B1 MgO, complex of a lithium dopant on a magnesium site and a magnesium monovacancy (LiMg–VMg), charge 0, spin 1/2, about C2v symmetry, nucleus: Mg with 6 O at 2.02 to 2.32 Å, 2.32 Å from the atom with the most spin, mean of 4 alike by HSE06 (remark: the isotropic part lacks core polarization) -> ²⁵Mg HFC principal component A_ii (smallest in magnitude) 0.21 MHz, ²⁵Mg A-tensor eigenvalue ranked second by absolute value 0.75 MHz, largest-magnitude principal value of the ²⁵Mg hyperfine tensor 0.76 MHz